Zr4Si2CN in P-3m1, -1.5% biaxial strain in the (0001) plane by r2SCAN -> lattice strain Δd/d_0 of the (0001) planes 1.288 %
Zr2N2Se in P63/mmc, -1% biaxial strain in the (0001) plane by HSE06 -> lattice strain Δd/d_0 of the (0001) planes 0.723 %
CdAlAsSe in R3m, -3% biaxial strain in the (0001) plane by r2SCAN -> lattice strain Δd/d_0 of the (0001) planes 1.901 %
PbLu2I2 in R-3m, -1.5% biaxial strain in the (0001) plane by r2SCAN+D3(BJ) -> lattice strain Δd/d_0 of the (0001) planes 1.032 %